Computed values

With LDA, we obtain for rhombohedral NiBaS2O8 (R-3) a ΔE$_f$ of -2.00 eV atom⁻¹.
Calculations on MgP2 (Cmce) with SevenNet-l3i5 (machine-learned potential) yield a ΔE$_f$ of -0.37 eV atom⁻¹.